| formula | space group | case | method | remark | surface energy [J/m²] |
|---|---|---|---|---|---|
| RhCu5 | R32, No. 155 | (10-10) slab, 6.4 Å thick layer | r2SCAN | - | 1.9 |
| Mg2Ni4C | I41/amd, No. 141 | (001) slab, 11.2 Å thick layer | PBEsol | - | 1.5 |
| TiPSe | Immm, No. 71 | (001) slab, 12.0 Å thick layer | LDA | doubtful: it includes the strain energy of another functional's geometry | 1.7 |
| TaNb2Ge2 | P4/mbm, No. 127 | (100) slab, 10.2 Å thick layer | HSEsol | doubtful: it includes the strain energy of another functional's geometry | 2.5 |
| WRh4Pt4 | I4/mmm | (100) surface, 8.2 Å film | PBEsol | - | 2.8 |
| NiAgIn2 | Imm2 | (010) surface, 6.5 Å film | PET-OMat-S (machine-learned potential) | doubtful: the cell's symmetry or starting geometry may have kept it from a lower structure | 0.8 |
| Ti2TaNb8 | C2/m | (110) surface, 8.6 Å film | LDA | doubtful: it includes the strain energy of another functional's geometry | 2.7 |
| MgTaGe | P4/nmm, No. 129 | (100) slab, 11.9 Å thick layer | HSE06 | doubtful: it includes the strain energy of another functional's geometry | 1.8 |
| scheelite-type cesium pertechnetate | - | (001) slab, 3.5 Å thick layer | PBEsol | - | 0.1 |
| Hf2RuGe2 | P4/mbm, No. 127 | (100) slab, 12.8 Å thick layer | SevenNet-0 (machine-learned potential) | - | 1.6 |
| Sr2Ir2CuSi3 | Amm2, No. 38 | (010) slab, 4.2 Å thick layer | PBEsol | - | 1.4 |
| Y2RhSi2 | P4/mbm, No. 127 | (100) slab, 6.5 Å thick layer | PBEsol | - | 1.7 |
| Ta3Ge2 | P4/mbm | (100) surface, 3.4 Å film | optPBE-vdW | doubtful: it includes the strain energy of another functional's geometry | 2.2 |
| HfZrAg | P4/mmm | (110) surface, 9.0 Å film | PBEsol | - | 2.0 |
| LiLuTe2 | R-3m, No. 166 | (11-20) slab, 10.5 Å thick layer | PET-OMat-S+D3(BJ) (machine-learned potential) | - | 0.9 |
| Ti3B4 | Immm, No. 71 | (010) slab, 6.5 Å thick layer | MS-B86bl | doubtful: it includes the strain energy of another functional's geometry | 3.7 |
| ZrNb2Mo | P4/mmm, No. 123 | (110) slab, 6.8 Å thick layer | LDA | doubtful: it includes the strain energy of another functional's geometry | 2.5 |
| Hg3ZnSe2Te2 | R3m, No. 160 | (11-20) slab, 11.0 Å thick layer | HSE06 | doubtful: it includes the strain energy of another functional's geometry | 0.1 |
| lanthanum tantalate (LaTaO4) | I41/a, No. 88 | (001) slab, 8.6 Å thick layer | r2SCAN | - | 0.8 |
| LaGaSe2 | Pmc21, No. 26 | (010) slab, 11.6 Å thick layer | HSE06 | - | 0.8 |
| strontium tellurate (SrTeO4) | P2/c, No. 13 | (010) slab, 18.1 Å thick layer | HSE06 | - | 0.4 |
| Nb2CSi | P63/mmc | (11-20) surface, 8.0 Å film | rev-vdW-DF2 | doubtful: it includes the strain energy of another functional's geometry | 2.7 |
| TaRhAl2 | P4/mmm, No. 123 | (110) slab, 12.4 Å thick layer | r2SCAN+SOC | - | 2.2 |
| Ta2MoCo9 | P-3m1, No. 164 | (0001) slab, 12.4 Å thick layer | MACE-MPA-0 (machine-learned potential) | - | 2.6 |